| Formula | Symmetry | System | observed | Functional | Result |
|---|---|---|---|---|---|
| LiAgF2 | I-42d | - | - | DFT (PBE) | a-axis lattice constant 5.174 angstrom; volumetric mass density 4.552 g/cm³; mean nearest-neighbor separation 2.004 angstrom; shortest distance between silver and a neighbouring atom 2.384 angstrom |
| Au$_{2}$MgS$_{4}$Si | I$\bar{4}$2m, no. 121 | P = 4 GPa | - | DFT (r2SCAN) | a-axis lattice constant 5.444 angstrom; lattice constant c 10.94 angstrom; volumetric mass density 5.885 g/cm³; mean nearest-neighbor separation 2.244 angstrom; mean distance between the magnesium site and the 4 closest atoms 2.436 angstrom |
| SrCaTi2O6 | Cmmm | +1% biaxial strain in the (001) plane | - | DFT (r2SCAN) | a-axis lattice constant 7.737 angstrom; b lattice parameter 7.825 angstrom; lattice constant c 3.883 angstrom; volumetric mass density 4.513 g/cm³; mean nearest-neighbor separation 2.075 angstrom; shortest center-to-vertex distance in the O coordination polyhedron 1.941 angstrom |
| YAlO$_{3}$ (yttrium orthoaluminate) | R$\bar{3}$c, no. 167 | under biaxial strain of +2% in the (0001) plane | unstrained YAlO3 (Pnma): density = 5.37 g/cm³ (298 K, Ce-activated) | DFT (PBE) | a-axis lattice constant 5.405 angstrom; lattice constant c 12.62 angstrom; volumetric mass density 5.112 g/cm³; mean nearest-neighbor separation 1.999 angstrom; shortest center-to-vertex distance in the Y coordination polyhedron 2.270 angstrom; largest Y–ligand distance in the first coordination shell 2.270 angstrom |
| SnSiS2Se2 | - | sheet | - | DFT (PBEsol) | a-axis lattice constant 3.541 angstrom; b lattice parameter 6.182 angstrom; mean nearest-neighbor separation 2.429 angstrom; vertical height h between the lowest and highest atoms 2.949 angstrom; shortest center-to-vertex distance in the Sn coordination polyhedron 2.562 angstrom; largest Sn–ligand distance in the first coordination shell 2.652 angstrom |
| N$_{6}$Nb$_{4}$TaTi | P3m1, no. 156 | - | - | DFT (PBE) | a-axis lattice constant 2.951 angstrom; lattice constant c 17.11 angstrom; volumetric mass density 8.804 g/cm³; mean nearest-neighbor separation 2.216 angstrom |
| wurtzite magnesium selenide | - | under biaxial strain of +4.5% in the (11$\bar{2}$0) plane | unstrained MgSe (halite type, Fm-3m): density = 4.27 g/cm³; unstrained MgSe (hexagonal, P63mc): a = 4.145, c = 6.723 Å | DFT (PBEsol) | a-axis lattice constant 4.322 angstrom; lattice constant c 7.086 angstrom; volumetric mass density 3.131 g/cm³; mean nearest-neighbor separation 2.597 angstrom; shortest center-to-vertex distance in the Se coordination polyhedron 2.597 angstrom; largest Se–ligand distance in the first coordination shell 2.636 angstrom |
| 2H-WSe2 | P63/mmc | -1.6% uniaxial strain along [1-100] | unstrained WSe2 (P63/mmc): a = 3.28 Å; unstrained WSe2 (hexagonal, P63/mmc): density = 9 g/cm³ | PBE+D3(BJ) | a-axis lattice constant 3.241 angstrom; lattice constant c 12.80 angstrom; volumetric mass density 9.656 g/cm³; mean nearest-neighbor separation 2.522 angstrom; shortest center-to-vertex distance in the W coordination polyhedron 2.522 angstrom; largest W–ligand distance in the first coordination shell 2.534 angstrom |